First-principles data

r2SCAN gives CsPdHg3 (space group Pm-3m, #221) a mean Bader charge on cesium atoms of 0.76 e, a mean Bader charge on palladium atoms of -0.26 e and a mean Bader charge on mercury atoms of -0.17 e.

r2SCAN gives Sc4Rh3Ir (space group I4/mmm, #139) a mean Bader charge on scandium atoms of 1.59 e, a mean Bader charge on rhodium atoms of -1.47 e and a mean Bader charge on iridium atoms of -1.94 e.

r2SCAN predicts that YScV2O8 (space group I-4m2, #119) has a mean Bader charge on yttrium atoms of 2.30 e, a mean Bader charge on scandium atoms of 2.19 e, a mean Bader charge on vanadium atoms of 2.27 e and a mean Bader charge on oxygen atoms of -1.13 e.

r2SCAN+rVV10 predicts that Cs4Hg2ZnBi2 (space group C2/m, #12) has a mean Bader charge on cesium atoms of 0.70 e, a mean Bader charge on mercury atoms of -0.37 e, a mean Bader charge on zinc atoms of -0.05 e and a mean Bader charge on bismuth atoms of -1.01 e.

r2SCAN gives K3BaCu7S6 (space group C2/m, #12) a mean Bader charge on potassium atoms of 0.81 e, a mean Bader charge on barium atoms of 1.49 e, a mean Bader charge on copper atoms of 0.35 e and a mean Bader charge on sulfur atoms of -1.06 e.

r2SCAN gives ZrTi7Ni5 (space group Imm2) a mean Bader charge on zirconium atoms of 0.97 e, a mean Bader charge on titanium atoms of 0.80 e and a mean Bader charge on nickel atoms of -1.32 e.

r2SCAN gives LiPd2In (space group I4/mmm, #139) a mean Bader charge on lithium atoms of 0.86 e, a mean Bader charge on palladium atoms of -0.69 e and a mean Bader charge on indium atoms of 0.52 e.

r2SCAN predicts that bismuth zinc titanate (Bi2ZnTiO6) (space group P4mm, #99) has a mean Bader charge on bismuth atoms of 1.96 e, a mean Bader charge on zinc atoms of 1.34 e, a mean Bader charge on titanium atoms of 2.25 e and a mean Bader charge on oxygen atoms of -1.25 e.

r2SCAN predicts that Na2Mg2(SO4)3 (space group C2/c, #15) has a mean Bader charge on sodium atoms of 0.90 e, a mean Bader charge on magnesium atoms of 1.80 e, a mean Bader charge on sulfur atoms of 4.14 e and a mean Bader charge on oxygen atoms of -1.48 e.

r2SCAN gives Sc4AuAlC2 (space group P-6m2, #187) a mean Bader charge on scandium atoms of 1.65 e, a mean Bader charge on gold atoms of -1.08 e, a mean Bader charge on aluminum atoms of -1.13 e and a mean Bader charge on carbon atoms of -2.20 e.

r2SCAN predicts that Ca2Cu7In12 (space group P-3, #147) has a mean Bader charge on calcium atoms of 1.42 e, a mean Bader charge on copper atoms of -0.51 e and a mean Bader charge on indium atoms of 0.06 e.

r2SCAN+rVV10 predicts that ScSnTe3 (space group P21/m, #11) has a mean Bader charge on scandium atoms of 1.67 e, a mean Bader charge on tin atoms of 0.77 e and a mean Bader charge on tellurium atoms of -0.81 e.

r2SCAN gives Ti5Ta2Mo5 (space group C2/m) a mean Bader charge on titanium atoms of 1.03 e, a mean Bader charge on tantalum atoms of -0.46 e and a mean Bader charge on molybdenum atoms of -0.85 e.

r2SCAN gives UCo2 (space group Fd-3m) a mean Bader charge on uranium atoms of 0.89 e and a mean Bader charge on cobalt atoms of -0.45 e.

r2SCAN predicts that Fe9ZnSi2 (space group I4/mmm) has a mean Bader charge on iron atoms of 0.05 e, a mean Bader charge on zinc atoms of -0.07 e and a mean Bader charge on silicon atoms of -0.21 e.

r2SCAN predicts that CrMn2Ru (space group P4/mmm, #123) has a mean Bader charge on chromium atoms of 0.34 e, a mean Bader charge on manganese atoms of 0.35 e and a mean Bader charge on ruthenium atoms of -1.05 e.

r2SCAN predicts that La3MnPd12 (space group P4/mmm, #123) has a mean Bader charge on lanthanum atoms of 1.47 e, a mean Bader charge on manganese atoms of 0.95 e and a mean Bader charge on palladium atoms of -0.45 e.

r2SCAN gives Pd2PtZn2 (space group Cmmm, #65) a mean Bader charge on palladium atoms of -0.27 e, a mean Bader charge on platinum atoms of -0.66 e and a mean Bader charge on zinc atoms of 0.60 e.

r2SCAN gives Zr2NiIr2CuAl2 (space group P-4m2, #115) a mean Bader charge on zirconium atoms of 1.67 e, a mean Bader charge on nickel atoms of -0.60 e, a mean Bader charge on iridium atoms of -2.74 e, a mean Bader charge on copper atoms of -0.53 e and a mean Bader charge on aluminum atoms of 1.63 e.

r2SCAN predicts that Ba2Au3In4Sn (space group P-4m2, #115) has a mean Bader charge on barium atoms of 1.30 e, a mean Bader charge on gold atoms of -1.11 e, a mean Bader charge on indium atoms of 0.25 e and a mean Bader charge on tin atoms of -0.26 e.

r2SCAN gives Ti5MoGa3 (space group P63/mcm, #193) a mean Bader charge on titanium atoms of 0.93 e, a mean Bader charge on molybdenum atoms of -0.32 e and a mean Bader charge on gallium atoms of -1.44 e.

r2SCAN predicts that ZrW2 (space group Fd-3m, #227) has a mean Bader charge on zirconium atoms of 1.54 e and a mean Bader charge on tungsten atoms of -0.77 e.

r2SCAN predicts that KF2 (space group C2, #5) has a mean Bader charge on potassium atoms of 0.91 e and a mean Bader charge on fluorine atoms of -0.45 e.

r2SCAN predicts that Cu5Au4 (space group I4/mmm, #139) has a mean Bader charge on copper atoms of 0.28 e and a mean Bader charge on gold atoms of -0.35 e.